First-principles data

TaW10Mo3As [P4mm] by r²SCAN => density 16.47 g/cm³, energy above competing phases 43 meV/atom, cohesive energy 7.21 eV/atom, states at Fermi level 0.45 per eV per atom
Zr3Zn17 [Im-3] by r²SCAN => density 7.28 g/cm³, energy above competing phases 33 meV/atom, cohesive energy 2.31 eV/atom, states at Fermi level 0.29 per eV per atom
Sc2Fe3Ir [R-3m] by r²SCAN => density 8.14 g/cm³, energy above competing phases -21 meV/atom, cohesive energy 5.33 eV/atom, states at Fermi level 0.38 per eV per atom
Ti48PbSi15 [P-6m2] by r²SCAN => density 4.85 g/cm³, energy above competing phases 65 meV/atom, cohesive energy 5.09 eV/atom, states at Fermi level 0.81 per eV per atom
TiNbMo [P3m1] by PBEsol => density 8.08 g/cm³, energy above competing phases 18 meV/atom, states at Fermi level 1.22 per eV per atom
Li2CuF4 [Fd-3m] by r2SCAN+rVV10 => density 3.65 g/cm³, energy above competing phases 113 meV/atom, cohesive energy 4.07 eV/atom
B11 TiAu [P4/nmm] by r²SCAN => density 12.08 g/cm³, cohesive energy 4.52 eV/atom, states at Fermi level 0.506 per eV per atom
ordered Zr0.25Ti0.75O2 [C2/c] by r²SCAN => density 4.14 g/cm³, energy above competing phases 27 meV/atom, cohesive energy 6.94 eV/atom
calcite CaCO3 [R-3c] by r2SCAN+rVV10 => density 2.75 g/cm³, energy above competing phases 10 meV/atom, cohesive energy 6.15 eV/atom; vs experiment: density = 2.72 g/cm³ (calcite), cohesive energy = 2850 kJ/mol, or 5.908 eV per atom (standard enthalpy of atomisation)
Ni3CdB2 [P6_222] by r²SCAN => density 8.46 g/cm³, cohesive energy 4.77 eV/atom, states at Fermi level 0.236 per eV per atom
CaCd2P2 [P-3m1] by r2SCAN+rVV10 => density 4.92 g/cm³, energy above competing phases -110 meV/atom, cohesive energy 3.12 eV/atom; vs experiment: density = 4.87 g/cm³ (CaAl2Si2 type, X-ray density, X-ray diffraction)
Sn2Ge2Te2SeS [Pmc2_1] by optB86b-vdW => density 5.78 g/cm³, energy above competing phases 25 meV/atom